{"compound": "SnPt2S2Te2Se2", "system": "ultrathin sheet", "method": "PBEsol", "E_vac − E_VBM [eV]": 5.56}
{"compound": "ordered Ga0.2Al0.8P0.6Sb0.4", "space_group": "R3m", "system": "(11-20) surface, 6.1 Å thick film", "method": "PBEsol", "EA [eV]": 5.08}